Computed values

boron in place of germanium at site 11, coordinated to 6 Ti and 2 Si, inside the amorphous Ti0.50(Si,Ge)0.50 layer contacting the Si0.5Ge0.5 substrate (sample 10) | r²SCAN | dopant-induced volume change ΔV: -10.8 Å³ | residual energy after dopant removal: 0.25 eV | absolute value of the volume change that persists after the dopant is removed: 2.4 Å³